| Formula | Method | Remark | Result |
|---|---|---|---|
| interface of β-AlIn0.25Ga0.75O3 with β-Ga2O3 on β-Ga2O3(−201) | a dielectric-dependent hybrid + SOC | this method failed a lab check: barrier for holes | valence band step from β-Ga2O3 to β-AlIn0.25Ga0.75O3 -0.039 eV |
| interface of LaAl0.25In0.75O3 with YInO3 on Ba0.5Sr0.5TiO3(001) | a dielectric-dependent hybrid + SOC | - | valence band step from YInO3 to LaAl0.25In0.75O3 0.146 eV; calculated energy gap of LaAl0.25In0.75O3 5.354 eV; calculated energy gap of YInO3 4.871 eV |
| interface of BaZr0.5Ge0.5O3 with BaTiO3 on KTaO3(001) | a dielectric-dependent hybrid + SOC | - | valence band step from BaTiO3 to BaZr0.5Ge0.5O3 -0.524 eV; calculated energy gap of BaZr0.5Ge0.5O3 6.147 eV; calculated energy gap of BaTiO3 3.197 eV |
| interface of GeSn (Sn content 6.25%) with ZnSe on GaAs(110) | HSE06 + SOC | - | valence band step from ZnSe to Ge0.9375Sn0.0625 1.692 eV; calculated energy gap of Ge0.9375Sn0.0625 0.483 eV; calculated energy gap of ZnSe 2.318 eV |
| interface of PbZr0.5Ti0.5O3 with KTaO3 on KTaO3(001) | a dielectric-dependent hybrid + SOC | - | valence band step from KTaO3 to PbZr0.5Ti0.5O3 1.056 eV; calculated energy gap of PbZr0.5Ti0.5O3 3.133 eV; calculated energy gap of KTaO3 3.775 eV |
| interface of β-Ga2O3 with β-(In0.125Ga0.875)2O3 on β-(In0.125Ga0.875)2O3(−201) | a dielectric-dependent hybrid + SOC | this method failed a lab check: barrier for holes | valence band step from β-(In0.125Ga0.875)2O3 to β-Ga2O3 -0.057 eV |
| interface of BaTiO3 with Sr0.5Pb0.5Hf0.75Ti0.25O3 on Sr0.5Pb0.5Hf0.75Ti0.25O3(001) | a dielectric-dependent hybrid + SOC | - | valence band step from Sr0.5Pb0.5Hf0.75Ti0.25O3 to BaTiO3 -0.508 eV; calculated energy gap of BaTiO3 3.099 eV; calculated energy gap of Sr0.5Pb0.5Hf0.75Ti0.25O3 3.544 eV |
| β-Al0.25In0.25Ga1.5O3/β-Al0.5In0.25Ga1.25O3 on β-Al0.5In0.25Ga1.25O3(−201) | a dielectric-dependent hybrid + SOC | this method failed a lab check: barrier for holes | valence band step from β-Al0.5In0.25Ga1.25O3 to β-Al0.25In0.25Ga1.5O3 -0.047 eV |